Simulation summary

[r2SCAN] TiAu2 [Cmcm]: formation enthalpy = -0.49 eV atom⁻¹
[r2SCAN+rVV10] Ca4P2Te [R-3m]: formation enthalpy = -1.49 eV atom⁻¹